DyB2C2 in No. 127
functional: PBEsol
remark: 4f moments left out
total magnetic moment per atom: 0.00 μ_B/atom